Calculated properties

formula, case, method, remark, result
"Si(100)-(2×1), with one Cl on each dimer atom", "etch step (*Ge)2SiCl2 → the surface without it + SiCl2(g) (SiCl2 leaving; once the site has reacted with 1 Cl2; Ge in place of three of the site's Si neighbours), 1.18 nm² cell", r²SCAN+rVV10, this method missed its lab check on desorption; includes the strain of a crowded layer, reaction energy to the separated products 1.33 eV; E_des(product) 0.26 eV
surface dissociation step CH3C(O)CHCCH2* + * → CH3C(O)CHCCH* + H* on Al/Ir-terminated IrAl(110), -, rev-vdW-DF2, not checked against measurements, ΔE_rxn (species adsorbed separately) -0.59 eV